Calculations on the reaction CH3O3S* → CH3O2S* + O* at a full inhibitor layer of methanesulfonic acid (bound by MeSO3H → CH3SO3* + ½ H2; 5.6 per nm²) on bare TiN(100) (1.78 nm² cell) with optB88-vdW//r2SCAN+rVV10 (remark: r2SCAN+rVV10 missed its lab check on layers' densities and losses) yield an activation energy barrier of 1.69 eV.
Calculations on the reaction C7H5O2* + H* → PhCOOH at a full inhibitor layer of benzoic acid (bound by PhCOOH + OH* → C7H5O2* + H2O; 5.0 per nm²) on OH-terminated amorphous HfO$_{2}$ (6.7 OH nm⁻²) (1.19 nm² cell) with ωB97M-V//r2SCAN+rVV10 (remark: r2SCAN+rVV10 missed its lab check on layers' densities and losses; one patch of a glass that a learned potential made) yield an activation energy barrier of 1.00 eV, a reaction energy with products adsorbed of 0.73 eV, a reaction energy including product desorption of 2.05 eV and an energy required to desorb the gaseous product of 1.32 eV.